DFT results

TbNiH3 (Cmcm)
functional: PBE
remark: 4f moments left out
magnetic moment per atom: 0.08 Bohr magnetons per atom